Calculated properties

According to WC, Na$_2$Cu$_2$SeTe (P-6m2) has a calculated E$_{gap}$ of 0.0 eV.

At the GW (G₀W₀@r²SCAN) level, Cd$_2$Sn$_2$S$_3$Se (R3m) (in the Pb$_2$Sn$_2$S$_3$Se lattice) shows a calculated E$_{gap}$ of 0.7 eV.

At the HSE06 level, NbCrMo (Imma) shows a calculated E$_{gap}$ of 0.0 eV.

According to HISS, Mg$_4$IrCu (I422) (under an applied pressure of 2.5 GPa) has a calculated E$_{gap}$ of 0.0 eV.